Calculated properties

With DFT (r2SCAN), we obtain for an O atom (bonded to 2 In and 1 Ga; 3.71 Å from the defect) at interstitial H (charge +1; as a hydroxyl; nearest metals Ga at 2.4 Å, In at 2.5 Å, Ga at 2.5 Å, Zn at 2.6 Å and Ga at 2.9 Å) in amorphous In-Ga-Zn oxide (In:Ga:Zn = 2:2:1) (remark: not checked against measurements; a learned potential made the glass; without the cell's charged background, about 0.2 eV higher per unit of positive charge; with the core hole its sign may differ) an initial-state O 1s core-level shift (CLS) from the mean O binding energy in the defect-free film of -0.66 eV and an initial-state oxygen 1s core-electron binding energy minus that of the same atom without the defect of 0.13 eV.
With DFT (r2SCAN), we obtain for a Zn atom (bonded to 4 O; 2.47 Å from the defect) at an O vacancy holding one H (charge -1; as H on metal; the missing O was bonded to 1 In and 2 Zn; nearest metals Zn at 1.2 Å, In at 1.9 Å, Zn at 2.1 Å, Ga at 3.1 Å and Zn at 3.7 Å) in reduced-density amorphous InGaZnO₄ (ρ = 5.53 g cm⁻³) (remark: not checked against measurements; a learned potential made the glass; metals trap two of the electrons, and in HSE06 such forms are almost never as stable as charge +1; includes a lasting rearrangement of the glass; without the cell's charged background, about 0.2 eV higher per unit of positive charge; with the core hole its sign may differ) an initial-state Zn 1s core-level shift (CLS) from the mean Zn binding energy in the defect-free film of 0.40 eV and an initial-state zinc 1s core-electron binding energy minus that of the same atom without the defect of 0.13 eV.
With TASK on r2SCAN geometries, we obtain for InGaZnO₄:W (R3m, 11.1% substitution on the Zn site, [W] = 1.4×10²¹ cm⁻³) (gallium and zinc occupying different crystal layers, neutral dopant superlattice, r2SCAN cell parameters of the undoped host, site symmetry m (C_s), SOC excluded) (remark: not checked against measurements) a total magnetic moment per dopant of 2.11 μ_B, a spin magnetic moment at the W site of 1.64 μ_B and a magnetic moment on the ligands of W of 0.02 μ_B.
Calculations on one HF molecule on free-standing monolayer 1H-MoS2 with one Mo vacancy with rev-vdW-DF2 on r2SCAN+rVV10 geometries (remark: r2SCAN+rVV10 missed its lab check on the few such cases measured) yield a physisorption energy E_phys (negative if exothermic) of -0.262 eV.
Calculations on wurtzite GaN with Zn on 16.7% of the cation sites and Sn on 16.7% of the cation sites (stress-free, one quasi-random Ga32Zn8Sn8N48 cell, single domain) with DFT-LDA (remark: not checked against measurements; the gap is narrow, which makes responses unsure) yield a piezoelectric tensor component e33 of 0.97 C/m2, a piezoelectric tensor component e31 of -0.52 C/m2, a piezoelectric tensor component e15 of -0.35 C/m2 and a thin-film piezoelectric stress constant e31,f (clamped) of -0.80 C/m2.
With rev-vdW-DF2 + harmonic transition-state theory, we obtain for H out-diffusion at the Cu(100) surface (hydrogen at 1.7 atoms/nm², resurfacing from the most favorable site at most 2.15 Å deep to the most favorable surface site, quantum tunneling not included) a log₁₀[k(200 °C)/s⁻¹] of 9.4, a log₁₀[k(300 °C)/s⁻¹] of 10.1 and a log₁₀[k(400 °C)/s⁻¹] of 10.5.
With DFT (r2SCAN), we obtain for Sm-doped tetragonal (P42/nmc) Hf₀.₅Zr₀.₅O₂ with Sm on 6.25% of cation sites and compensating vacancies on 1.56% of O sites (zero pressure, one Hf₁₅Zr₁₅Sm₂O₆₃ SQS) (remark: the same calculation in r2SCAN+rVV10 missed its lab check; the tetragonal cell is distorted, and is tetragonal only on average) an energy relative to the polar orthorhombic Pca2_1 phase of 17.5 meV per formula unit.
Calculations on Be on In's site in bixbyite In2O3 (Ia-3) (on the In site with 6 O neighbours at a mean 2.19 Å, net spin 1 μB at charge 0 and 0 μB at charge -1) with HISS (remark: the same atoms are lower as another defect) yield a total mass-weighted distortion ΔQ (0/-1) of 3.23 amu^½ Å and a peak atomic displacement for the 0/-1 charge-state pair of 0.17 Å.
With DFT (r2SCAN), we obtain for B-doped Σ9 (221)[11̄0] symmetric tilt grain boundary of fcc Rh (solute coverage of one atom per 0.87 nm²) (remark: this method missed its lab check) an energy change on moving the solute from an interstitial site in bulk Rh to the most stable segregation site of -1.08 eV.
With ωB97M-V/SMD//B3LYP-D4 with no outer waters and a literature proton hydration energy, we obtain for the aqueous half-reaction [MoO2(H2O)4]²⁺ + e⁻ ⇌ [MoO(OH)2(H2O)3]⁺ (remark: this method missed its lab check; the method's mean absolute error on like measurements is 0.49 V) a standard electrode potential relative to the standard hydrogen electrode (SHE) of 1.19 V.
Calculations on the ionizing collision of an electron with a free RhHF₂ molecule producing RhF₂ + H⁺ + 2e with PBE0-D3(BJ)//ωB97X-D3(BJ) (remark: not checked against measurements) yield a thermochemical threshold at 0 K of 15.66 eV.
With ωB97M-V//ωB97X-D3(BJ), we obtain for the gas-phase dissociative electron attachment e⁻ + SnMeI2 → SnI2⁻ + CH3 (remark: not checked against measurements) a thermochemical threshold at 0 K of -0.80 eV.
Calculations on Lu-substituted AlN in the layered hexagonal phase, kept flat, with Lu at 33.3% cation-site occupancy (pinned to the wurtzite polymorph's (0001) surface mesh, biaxial in-plane strain of 0%, cation disorder from a single Al₃₂Lu₁₆N₄₈ SQS) with DFT-LDA (remark: not checked against measurements) yield an a lattice parameter of 3.290 Å and a c-axis lattice parameter of 4.603 Å.
Calculations on an N atom (in C2H7NSi; bonded to 2 C and Si) of the adsorbed product of the step O-H* + O-SiH(NMe2)2* → (O)2SiH(NMe2)* + HNMe2 (earlier: SiH(NMe2)3 binds at O-H and loses NMe2 as HNMe2) on amorphous SiO2 with 4.1 OH per nm² (coverage 0.69 per nm²) with r2SCAN ΔSCF on r2SCAN+rVV10 geometries (remark: not checked against measurements; one small patch, and a learned potential made the glass; the surface is metastable, as it has a lower form; the product may have lower forms) yield a N 1s XPS chemical shift vs. gas-phase SiH[N(CH3)2]3 (N bonded to 2 C and Si) of 0.62 eV, a ΔBE_initial(N 1s) vs. N bonded to 2 C and Si in SiH(NMe2)3(g) of 1.04 eV and a final-state (screening) part of the N 1s shift (relative to N bonded to 2 C and Si in gaseous SiH(NMe2)3) of -0.42 eV.
With r2SCAN-D4//ωB97X-D3(BJ), we obtain for the gas-phase dissociative ionization e⁻ + ZnMe(Me-amd) → ZnMe⁺ + Me-amd + 2 e⁻ (Me-amd: N,N'-dimethylacetamidinato) (remark: not checked against measurements) a thermochemical threshold at 0 K of 10.90 eV.
Calculations on one Ar atom on free-standing monolayer 1H-MoS2 with O in place of one S of the upper face (in its physisorption well on the upper side) with HSE06-D3(BJ) on r2SCAN+rVV10 geometries yield a calculated E_gap(Γ) for a sheet supercell of 81 atoms of 2.12 eV.